{"compound": "HfO2 on InGaZn4O7 (both amorphous)", "system": "Hf atom (bonded to 5 O at 1.99 to 2.16 Å; 2.4 Å from the defect's centre; 0.4 Å into the amorphous HfO2 from the interface) at an O vacancy (charge +2; 0.6 Å into the amorphous InGaZn4O7 from the interface) in a stack", "method": "HSE06", "remark": "one small model of the interface; includes a wider rearrangement of the stack", "intrinsic-atomic-orbital (IAO) charge of Hf (ground state) [e]": 1.51}